Calculations on SrO3 (space group Aea2) with DFT (r2SCAN) yield a depth of the self-trapped hole's level of 2.12 eV and a hole self-trapping energy of 0.87 eV.
Calculations on orthorhombic Rb3Mg3CH3Br8 (space group Ama2, orthorhombic) with r2SCAN+rVV10 yield a depth of the self-trapped hole's level of 2.90 eV and a hole self-trapping energy of 1.27 eV.
Calculations on rhombohedral (N2O)(CF4)2(PF5)5 (space group R3m, rhombohedral) with r2SCAN+rVV10 yield a depth of the self-trapped hole's level of 0.70 eV and a hole self-trapping energy of 0.33 eV.
With r2SCAN+rVV10, we obtain for Na3ErI6 (space group C2) a depth of the self-trapped hole's level of 1.58 eV and a hole self-trapping energy of 0.39 eV.